{"compound": "Rb2InBiI6", "space_group": "R-3", "method": "HSE06", "calculated energy band gap [eV]": 1.12}
{"compound": "AgTi4SnC2", "space_group": "P-6m2", "method": "PBEsol", "remark": "without LO-TO splitting", "top zone-centre optical mode [1/cm]": 638}
{"compound": "Ag2Cu3", "space_group": "#12", "method": "r2SCAN", "electronic DOS in a window of about ±0.2 eV centered on the Fermi energy [states/eV per atom]": 0.273, "Drude plasma energy ħω_p averaged over directions [eV]": 8.958, "direction-averaged ρλ [10⁻¹⁶ Ω m²]": 7.675}
{"compound": "L10 VIr", "system": "+1% (100) biaxial strain", "method": "AM05", "electronic DOS in a window of about ±0.2 eV centered on the Fermi energy [states/eV per atom]": 1.097, "average band velocity magnitude at E_F [10⁵ m/s]": 4.482, "E_strained − E_unstrained [meV/atom]": 5.033, "avg. in-plane stress (+ = tension) [GPa]": 5.919}